Simulation summary

1. Y2Ag2Te3S (space group Cm): PBEsol mh* (harmonic average over directions) 0.322 m₀, GH 24.16 GPa, Young's modulus E in the Hill approximation 62.68 GPa, highest zone-center phonon frequency of the computed cell 270.7 cm-1, ΔH_mix relative to YAgS2 (P-421m) and YAgTe2 (P-421m) 14.29 meV per atom, νH 0.297
2. B3PAsSb (space group Cm): SCAN mh* (harmonic average over directions) 0.248 m₀
3. Cu2HfSe3 (space group P21/m), sheet, 2 layers: r²SCAN+D3(BJ) mh* (harmonic average over directions) 0.572 m₀
4. HgZn2Te3 (space group Cc): r²SCAN+SOC mh* (harmonic average over directions) 0.131 m₀
5. silicon diselenide (space group P-4m2): r²SCAN+D3(BJ) (remark: doubtful) mh* (harmonic average over directions) 0.703 m₀
6. Fr2VOF5 (space group I4mm): r²SCAN+rVV10 (remark: doubtful) mh* (harmonic average over directions) 5.435 m₀
7. MgAl2Te4 (space group Ama2): r2SCAN mh* (harmonic average over directions) 0.628 m₀
8. Sr4SnSiO8 (space group F222): PBEsol (remark: doubtful: two programs disagree under PBEsol) mh* (harmonic average over directions) 2.432 m₀
9. SrCaMgPSb (space group Cmc21): PBEsol+D3 mh* (harmonic average over directions) 0.410 m₀
10. ZrPt2Se5Te (space group Cm): optB88-vdW mh* (harmonic average over directions) 0.762 m₀
11. VTe2H (space group R3m), 2D sheet, 1 layer: rVV10 mh* (harmonic average over directions) 0.361 m₀
12. RhTeCl (space group C2/m), 2D sheet, 1 layer: rVV10 (remark: doubtful) mh* (harmonic average over directions) 5.523 m₀
13. SnCd2HgSe4 (space group I-4): WC mh* (harmonic average over directions) 0.718 m₀
14. Zr3Mn3Ir3Si2Ge (space group Imm2): HSE06 mh* (harmonic average over directions) 0.326 m₀, ΔH_mix relative to ZrMnIrGe (F-43m) and ZrMnIrSi (F-43m) -0.029 meV per atom
15. Ba3CaAu2O4Cl2 (space group Pm): TM mh* (harmonic average over directions) 4.301 m₀, ΔH_mix relative to Ba2AuO2Cl (R-3m) and Ca2AuO2Cl (R-3m) 25.05 meV per atom
16. Sr2Sc4SO7 (space group C2/m): PBEsol mh* (harmonic average over directions) 0.534 m₀, ΔH_mix relative to SrSc2O4 (Cmcm) and SrSc2S4 (Cmcm) 26.20 meV per atom
17. sodium yttrium chloride (space group R-3): PBEsol (remark: doubtful) mh* (harmonic average over directions) 1.223 m₀
18. Na2ScSbSe4 (space group P2/m): SG4 (remark: doubtful) mh* (harmonic average over directions) 0.322 m₀
19. Al2S2Se (space group C2/m), 2D sheet, 1 layer: HSE06+D3 (remark: doubtful) mh* (harmonic average over directions) 0.411 m₀
20. K2CuIrH6 (space group P-3m1): r²SCAN+D3(BJ) (remark: doubtful) mh* (harmonic average over directions) 2.021 m₀
21. W3Mo2S5Se5 (space group Cm), 2D sheet, 2 layers: r²SCAN+D3(BJ)-ATM mh* (harmonic average over directions) 1.202 m₀
22. zirconium disulfide (space group R-3m), 2D sheet, 4 layers: rVV10 mh* (harmonic average over directions) 1.538 m₀
23. Be3Se2S (space group C2/m): r²SCAN+D3(BJ) mh* (harmonic average over directions) 0.629 m₀, GH 22.35 GPa, Young's modulus E in the Hill approximation 56.25 GPa, ΔH_mix relative to BeSe (P-3m1) and BeS (P-3m1) 2.797 meV per atom, νH 0.258
24. CaMgMo2O8 (space group P422): LDA (remark: doubtful) mh* (harmonic average over directions) 1.776 m₀